DFT results

compound	space group	case	method	remark	result
reaction Ti(N(CH3)2)2(Cp)* → Ti(N(CH3)2)(Cp)* + N(CH3)2* on N/Ti-terminated TiN(100)	-	-	harmonic transition-state theory on rev-vdW-DF2	this method missed its lab check on barriers	base-10 logarithm of the forward reaction rate constant in s⁻¹ at 200 °C 0.2; base-10 logarithm of the forward reaction rate constant in s⁻¹ at 300 °C 2.6; base-10 logarithm of the forward reaction rate constant in s⁻¹ at 400 °C 4.3; log10 of the reverse rate coefficient in s⁻¹ per surface site at 300 °C, for unit coverages of the reacting species 4.8
HF-adsorbed β-Si₃N₄(0001) (2.7 HF per nm², starting termination 6.0 F and 6.0 NH per nm²)	-	1.50 nm² cell	r²SCAN+rVV10	a rebuilt layer, which a real surface needn't reach	Ev of the slab's upper half relative to E_vac -6.23 eV; E_CBM − E_vac for the slab's top half -1.09 eV
a-SiO₂ with a surface OH coverage of 4.1 per nm²	-	reaction O-H* + SiMe2(NMe2)2 → O-SiMe2(NMe2)* + HNMe2 (SiMe2(NMe2)2 = bis(dimethylamino)dimethylsilane), 1.45 nm² cell, gas at 10 Pa	transition-state theory on optB88-vdW//r²SCAN+rVV10	r2SCAN+rVV10 missed its lab check on sticking probabilities; one patch of a glass that a learned potential made; the slab has a lower form	lg(r_net / s⁻¹) per site, competing pathways excluded, T = 150 °C 4.1; lg(r_net / s⁻¹) per site, competing pathways excluded, T = 250 °C 3.1; lg(r_net / s⁻¹) per site, competing pathways excluded, T = 350 °C 1.9; lg(r_net / s⁻¹) per site, competing pathways excluded, T = 450 °C 1.0
gas-phase reaction Ru(cyclo[CHCHCHCHN])(EtCp) + Si(OH)(NH2)3 → Ru(OSi(NH2)3)(EtCp) + cyclo[CHCHCHCHNH]	-	second reactant: a molecular model of a silanol on nitride; surface modeled: silicon nitride	r²SCAN-D4//ωB97X-D3(BJ)	not checked against measurements; the new group bends back onto the metal, which a surface may not allow	ΔrH(298 K) 89.6 kJ/mol
SiSiSi(ads) → Si₂(ads) + Si(ads) on the Ir(211) surface	-	-	rev-vdW-DF2	the barrier may be too low, as DFT didn't follow the whole path	Si–Si distance at the transition state (breaking bond) 3.73 Å; rigid-slab imaginary frequency at the first-order saddle point, given as a positive number 108 cm^-1; q_Bader(ads) at the TS 2.32 e; zero-point energy correction to the forward activation energy -0.01 eV
hydroxylated m-HfO₂(1̄11) with 2.3 terminal and 2.3 bridging OH groups per nm²	-	loss peak (mostly the O-H stretch of OH bonded to Hf) in the infrared difference spectrum (after less before, reacting groups only, field normal to the surface, 20 cm-1 line width) of the step O-H* + SiMe3(NMe2) → O-SiMe3* + HNMe2, 1.3 nm² cell	r²SCAN+rVV10	such values missed their lab check in r2SCAN+rVV10; the product may have lower forms	ν̃_harm 3809 cm^-1
initially bare Si0.5Ge0.5(100), with buckled dimers (p(2×2)), after adsorbing 1.6 HCl per nm²	-	removal of one surface atom as SiCl(g), 1.23 nm² cell	RPBE//r²SCAN+rVV10	not checked against measurements; an upper bound; one random arrangement of the alloy	removal energy at the easiest site found, with any ligands taken from the surface 4.03 eV
hydroxylated α-Al₂O₃(0001) slab bearing 15.3 bridging OH per square nanometer of surface	-	band of the Mo-F stretch of F bonded to Mo (mixed with the bend of OH bonded to two Al; the lower in wavenumber of 2 such; one mode per cell) at the reacting site before the step O-H* + O-MoF5* → (O)2MoF4* + HF (earlier: MoF6 binds at O-H and loses F as HF), 1.4 nm² cell	r²SCAN+rVV10	such values missed their lab check in r2SCAN+rVV10; less sure, as it couples to atoms that were held	ν̃_harm 577 cm^-1
β-Ga2O3	C2/m	Te on O's site, on the O site with 3 Ga neighbours at a mean 1.91 Å, net spin 1 μB at charge +3 and 0 μB at charge +2	HISS	one charge is never the lowest (negative U)	total mass-weighted distortion ΔQ (+3/+2) 4.29 amu^½ Å; maximum displacement of any atom between the q = +3 and q = +2 geometries 0.31 Å
rutile GeO₂	P4₂/mnm, #136	V_O defect, charge +1, spin 1/2, about C2v symmetry, nucleus: O with 3 Ge at 1.86 to 1.95 Å, 1.86 Å from the atom with the most spin	HSE	this charge is never the stable one	isotropic hyperfine parameter a for ¹⁷O -146 MHz; A_dip(¹⁷O) (A∥ = A_iso + 2A_dip) -14.5 MHz; oxygen-17 quadrupole coupling constant (QCC) 9.09 MHz; asymmetry parameter of the electric-field-gradient (EFG) tensor 0.03; Voronoi spin population of the atom 0.098 electrons; spin-up minus spin-down s occupation in the atom's PAW sphere 0.016 electrons
gaseous Cu(hfac)⁻	-	doublet, anion of: (hexafluoroacetylacetonato)copper	ωB97X-D3(BJ)	-	energy of zero-point vibrations 1.755 eV
the reaction SiI2OH* → SiIOH* + I* on Ru/Si-terminated CsCl-type RuSi(110)	-	-	optB88-vdW//rev-vdW-DF2	not checked against measurements	surface reaction energy ΔE, each adsorbate in its own cell 0.07 eV
one Cd atom on a free-standing graphene monolayer with a divacancy and 4 substitutional N at its rim	-	where it lands, in a periodic sheet of 70 atoms	r²SCAN+rVV10	-	adatom-side work function 3.92 eV
gas-phase reaction Al(C2H5)2(dmap) → Al(C2H5)(dmap) + C2H5	-	dmap: 1-dimethylamino-2-propoxide	RPBE//PBE0-D3(BJ)	not checked against measurements	ΔrH(298 K) 275.5 kJ/mol
B-site Cd substitutional in a freestanding hexagonal BN sheet	-	-	rev-vdW-DF2	the electrons may not be bound; the conduction band edge is a weakly bound state; such values missed their lab check	transition level ε(1-/2-) measured down from the CBM -1.40 eV
interface-adjacent H interstitial at the coherent Al₀.₂₅Ga₀.₇₅N/GaN(0001) heterointerface	-	5.0 Å into the Al0.25Ga0.75N from interface 1, the Ga face, (0001), of GaN against Al0.25Ga0.75N, bonded to 1 Ga + 1 N at charge +1, bonded to 1 Al + 2 Ga at charge -1	TASK	one site in one model; the same calculation in HSE06 missed its lab check	effective electron correlation energy, U_eff, of the defect in charge state 0 -1.96 eV